Calculated properties

Formula & Method & Remark & Result \\
\hline
Pmmn Cu$_3$Ge(001)/Pm$\bar{3}$m TiRe(100) junction & r2SCAN+rVV10 & - & work of separation 4.12 J/m²; shortest distance across 2.47 Å; contact potential -0.12 eV \\
crystalline W$_3$HfN$_4$/a-HfO$_2$ gate stack, with 7 O/nm² at the interface & r²SCAN & a learned potential made the glass; this method failed its lab check & effective work function 4.886 eV \\
Pt$_3$Sc/a-HfO$_2$ gate stack & r²SCAN & a learned potential made the glass & work function of the parted electrode 3.814 eV; unrelaxed work of separation 2.391 J/m² \\
I4/mmm Ba2ZnN2(110) on Pn-3m Cu2O(110) & r2SCAN+rVV10 with HSE06 band edges & - & valence offset (film less substrate) 0.54 eV; conduction offset (film less substrate) -0.23 eV \\